First-principles data

| Crystal | System | Functional | Remark | log10(k_rev/s⁻¹) with zero-point energy correction at 125 °C | log10(k_rev/s⁻¹) with zero-point energy correction at 400 °C |
|---|---|---|---|---|---|
| regular Si-Si bond site near the interface in model 3 of the SiO₂/Si(001) stack | 1.6 Å into the Si from interface 1, total charge 0, reaction: Si-Si + H2 → Si-H + H-Si | RPBE + transition-state theory with a kT/h prefactor | one path at one site in one model; not checked against measurements | -3.5 | 3.4 |
| Si-centred dangling bond with mixed Si₂O back-bonding near SiO₂ on Si-strained Si₀.₇₅Ge₀.₂₅(001) | 0.7 Å into the Si0.75Ge0.25 from interface 2, total charge -1, reaction: Si-H + H in a bond of the channel → bare Si + H2 | HISS + transition-state theory with a kT/h prefactor | one path at one site in one model; the bonds that change differ from those named; the products have a lower arrangement; the same calculation in HSE06 missed its lab check | 10.9 | 12.0 |
| O vacancy in the vicinity of the a-InGaZnO₄/a-SiO₂ interface (model no. 2) | 1.8 Å into the amorphous SiO2 from interface 1, total charge 0, reaction: Si-Si + a free H atom → Si• + H-Si, or a bridge of H | HSE06 + transition-state theory with a kT/h prefactor | one path at one site in one model; may include a change elsewhere in the stack; not checked against measurements | -16.6 | -4.3 |